Simulation summary

P on Al's site in wurtzite AlN in P63mc (charge -2, Cs symmetry) was studied in PBEsol at r2SCAN's lattice, where its average distance between the defect P atom and 2 neighboring N atoms equals 1.845 Å.